Computed values

When Y2Pt4CuAl3 (P-4m2) is calculated with r2SCAN meta-GGA, the N_4d(EF) of Y in states/(eV·Y atom) is 0.69, the N_5d(EF) of Pt in states/(eV·Pt atom) is 0.17, the N_3d(EF) of Cu in states/(eV·Cu atom) is 0.11 and the N_3p(EF) of Al in states/(eV·Al atom) is 0.40.
We ran r²SCAN+rVV10 on Ag6BiBr12 (R-3) and found that its N_4d(EF) of Ag in states/(eV·Ag atom) is 0.72, its N_6s(EF) of Bi in states/(eV·Bi atom) is 0.028, its N_6p(EF) of Bi in states/(eV·Bi atom) is 0.014 and its N_4p(EF) of Br in states/(eV·Br atom) is 0.77.
We ran r2SCAN meta-GGA on Sr3Ge5 (Cmcm) and found that its N_4d(EF) of Sr in states/(eV·Sr atom) is 0.40, its N_4s(EF) of Ge in states/(eV·Ge atom) is 0.026 and its N_4p(EF) of Ge in states/(eV·Ge atom) is 0.36.
We ran r2SCAN meta-GGA on antiperovskite Ca3GeN and found that its N_3d(EF) of Ca in states/(eV·Ca atom) is 0.31, its N_4s(EF) of Ge in states/(eV·Ge atom) is 0.007, its N_4p(EF) of Ge in states/(eV·Ge atom) is 1.65 and its N_2p(EF) of N in states/(eV·N atom) is 0.26.
When TaNi9Al2 (P4/mmm) is calculated with r2SCAN meta-GGA, the N_5d(EF) of Ta in states/(eV·Ta atom) is 0.099, the N_3d(EF) of Ni in states/(eV·Ni atom) is 0.55 and the N_3p(EF) of Al in states/(eV·Al atom) is 0.088.
We ran r2SCAN meta-GGA on CeRh6Ge4 (P-6m2) and found that its N_5d(EF) of Ce in states/(eV·Ce atom) is 0.29, its N_4f(EF) of Ce in states/(eV·Ce atom) is 2.79, its N_4d(EF) of Rh in states/(eV·Rh atom) is 0.40, its N_4s(EF) of Ge in states/(eV·Ge atom) is 0.040 and its N_4p(EF) of Ge in states/(eV·Ge atom) is 0.13.
When Ca4ScZn5 (P4/mmm) is calculated with r2SCAN meta-GGA, the N_3d(EF) of Ca in states/(eV·Ca atom) is 0.59, the N_3d(EF) of Sc in states/(eV·Sc atom) is 1.12 and the N_3d(EF) of Zn in states/(eV·Zn atom) is 0.007.
We ran r2SCAN meta-GGA on BaRhAs2 (Fmm2) and found that its N_5d(EF) of Ba in states/(eV·Ba atom) is 0.42, its N_4d(EF) of Rh in states/(eV·Rh atom) is 0.93, its N_4s(EF) of As in states/(eV·As atom) is 0.017 and its N_4p(EF) of As in states/(eV·As atom) is 0.33.
When Sc8Cu2Au (C2/m) is calculated with r2SCAN meta-GGA, the N_3d(EF) of Sc in states/(eV·Sc atom) is 0.68, the N_3d(EF) of Cu in states/(eV·Cu atom) is 0.071 and the N_5d(EF) of Au in states/(eV·Au atom) is 0.089.
We ran r2SCAN meta-GGA on Ir3Cu (R-3m) and found that its N_5d(EF) of Ir in states/(eV·Ir atom) is 0.80 and its N_3d(EF) of Cu in states/(eV·Cu atom) is 0.20.
When Ca2LaAl9 (R-3m) is calculated with r2SCAN meta-GGA, the N_3d(EF) of Ca in states/(eV·Ca atom) is 0.34, the N_5d(EF) of La in states/(eV·La atom) is 0.93, the N_4f(EF) of La in states/(eV·La atom) is 0.16 and the N_3p(EF) of Al in states/(eV·Al atom) is 0.31.
We ran r2SCAN meta-GGA on Y2RhPt3In2 (P3m1) and found that its N_4d(EF) of Y in states/(eV·Y atom) is 0.50, its N_4d(EF) of Rh in states/(eV·Rh atom) is 0.39, its N_5d(EF) of Pt in states/(eV·Pt atom) is 0.16, its N_5s(EF) of In in states/(eV·In atom) is 0.052 and its N_5p(EF) of In in states/(eV·In atom) is 0.42.